vdW-DF-cx run on orthorhombic ordered SnS1.5Te0.5 [Ima2], Sb-for-Sn substitution (Sb_Sn) (next to 4 S and 2 Te), substitution level 1/8 (remark: doubtful: it includes the strain energy of another functional's geometry) finished: substitution energy = 0.62 eV
vdW-DF-cx run on ilmenite-type CdSnO3, (0001) surface plane, film 5.0 angstroms in thickness finished: electron affinity = 4.02 eV